Calculated properties

CuO<sub>8</sub>SrW<sub>2</sub> (P-1) was studied in r²SCAN shifted to the HSE06 gap, where its principal refractive index at 589 nm (axis inclined 18° to c) equals 1.92, its principal refractive index at 589 nm (18° from a) equals 2.08 and its refractive index n along b* at 589 nm equals 2.15.

Within DFT-r2SCAN, La<sub>8</sub>Mg (I4/mmm) is found to have an ω<sub>p</sub> of 3.12 eV, a root mean square (RMS) electron velocity on the Fermi surface of 3.06 ×10⁵ m/s, a ρλ of 16.7 ×10⁻¹⁶ Ω m², a lowest Drude plasma frequency of 2.89 eV, a ħω_p (max) of 3.52 eV and a best-axis ρλ of 12.8 ×10⁻¹⁶ Ω m².

Cu3Fe4V6O24 (P-1) was studied in r²SCAN+U, where its mean atoms-in-molecules (AIM) basin volume for Cu equals 10.6 Å3, its mean atoms-in-molecules (AIM) basin volume for Fe equals 7.6 Å3, its mean atoms-in-molecules (AIM) basin volume for V equals 7.5 Å3 and its mean atoms-in-molecules (AIM) basin volume for O equals 14.5 Å3.

Within DFT-r2SCAN, IrSc<sub>2</sub>Si<sub>2</sub> (C2/m) is found to have an E<sub>form</sub> of -1.05 eV per atom.

Within DFT-r2SCAN, MnPt<sub>3</sub>Ti<sub>2</sub> (P4/mmm) is found to have a V<sub>zz</sub>(Ti) of 0.04 ×10²¹ V/m², a V<sub>zz</sub>(Mn) of -0.76 ×10²¹ V/m², an asymmetry parameter η of the Mn EFG tensor of 0.00, a Mn NQCC (absolute value) of 6.07 MHz and a position of the highest-frequency peak in the manganese NQR spectrum of 1.82 MHz.

ordered CaMg<sub>0.5</sub>Zn<sub>1.5</sub>Sn<sub>2</sub> (P-4m2) was studied in DFT-r2SCAN, where its volume-normalized absorption cross section of a small nanosphere in water (400–700 nm) equals 9.6 μm²/μm³ and its volume-normalized absorption cross section of a small nanosphere in water (700–1350 nm) equals 6.0 μm²/μm³.

IrSn<sub>3</sub>Y (I4mm) was studied in DFT-r2SCAN, where its real part of the dielectric function at 633 nm equals 0.05 and its imaginary part of the dielectric function at 633 nm equals 25.

Within DFT-r2SCAN, Cu<sub>5</sub>La<sub>2</sub>Zn (Cmcm) is found to have an unscreened Drude plasma frequency ħω_p of 3.48 eV, a minimum Drude plasma frequency over polarization directions of 2.53 eV, a lowest bulk plasmon energy of 11.93 eV, a −ε<sub>1</sub>/ε<sub>2</sub> at 633 nm of 0.74, a solar absorptance of an opaque sample of 33 % and a daylight transmittance of a 10 nm film of 34 %.

Within r²SCAN shifted to the HSE06 gap, AgBi(CO3)2 (C2/c) is found to have a photon energy hν at the 1 per micron onset of direct absorption of 4.76 eV, a theoretical E<sub>onset</sub> − E<sub>g</sub> of 0.29 eV, a photon energy hν at the 10 per micron onset of direct absorption of 5.64 eV, a linear absorption coefficient (direct transitions, 589 nm) of 0.00 per μm and a η<sub>max</sub> of an ideal 0.5 μm thick solar cell (direct transitions only) of 0.0 %.

B<sub>7</sub>NiTa<sub>3</sub> (Cmcm) was studied in DFT-r2SCAN, where its interband part of Im ε(ω) at a photon energy of 0.5 eV equals 74, its interband part of Im ε(ω) at a photon energy of 0.75 eV equals 45, its interband part of Im ε(ω) at a photon energy of 1 eV equals 34, its interband part of Im ε(ω) at a photon energy of 1.25 eV equals 31, its interband part of Im ε(ω) at a photon energy of 1.5 eV equals 31 and its interband part of Im ε(ω) at a photon energy of 2 eV equals 26.

Within r²SCAN+rVV10, AuSnTe (P3m1) is found to have a Fermi-level density of states g(E<sub>F</sub>) in the presence of SOC of 0.38 per eV per atom.

Within DFT-r2SCAN, As<sub>2</sub>Co<sub>2</sub>Hf<sub>7</sub> (Imm2) is found to have a V<sub>zz</sub>(Co) of 5.05 ×10²¹ V/m², an asymmetry parameter η of the Co EFG tensor of 0.33, a Co NQCC (absolute value) of 51.3 MHz and a position of the highest-frequency peak in the cobalt NQR spectrum of 10.9 MHz.